Simulation summary

Formula; Symmetry; System; Theory; Result
Mg8SeSTe6; Pm; -; HSE06; calculated smallest direct gap 3.284 eV
SrMgAgSn₂; I-4m2, No. 119; +3% axial strain in the [001] direction; HSE06; volume 27.1 Å³/atom
Sn3SiGe4; Cm; +3% uniaxial strain along [001]; PET-OMat-S (machine-learned potential); lowest optical phonon at the zone centre (negative if imaginary) 37.96 cm⁻¹
CdSn2I3Br3; Cm; -; r2SCAN+rVV10; mean electron mass 0.45 m_e
MgZn₂Te₃; Cmc2₁, No. 36; -; PBEsol; volume 29.6 Å³/atom
ordered W₀.₇₅Mo₀.₂₅S₀.₇₅Se₁.₂₅; P3m1, No. 156; biaxially strained by +2% in the (0001) plane, cell otherwise fixed; PET-OMAD-S+D3(BJ) (machine-learned potential); "energy relative to the unstrained cell 12.48 meV/atom; mean in-plane stress, positive in tension 5.336 GPa"
SrZnO2; R-3m; at 3 GPa; r2SCAN; lowest optical phonon at the zone centre (negative if imaginary) 118.6 cm⁻¹
ordered MoS₀.₅Se₀.₅Te; Pm, No. 6; cell parameters taken from Ti₂SSeTe₂; rSCAN; calculated band gap 0.00 eV